With DFT (PBEsol), we obtain for hexagonal Li3Ru2Y in P6/mmm a net magnetic moment of 0.08 μB/atom. With DFT (LDA), we obtain for tetragonal TbSF in P4/nmm a net magnetic moment of 2.00 μB/atom.